DFT results

compound & functional & remark & barrier to pass through the sheet from where it lands (from above) [eV] & barrier to pass through the sheet from where it lands (from below) [eV] \\
\hline
one Ta atom on suspended single-layer 1H-MoSe$_2$ with one O substituting for Se on the upper side & HSE06+rVV10 on r²SCAN+rVV10 geometries & not checked against measurements; the atom pulls one of the sheet's from its place; a trap on the path costs more to leave; leaving the opening costs more & 1.13 & 1.75 \\